Simulation summary

Formula  Symmetry  Case  Theory  Surface energy [J/m2]
trigonal MgCd3Se3Te  P3m1, #156  (11-20) facet, 10.9 Å film  DFT (PBEsol)  0.29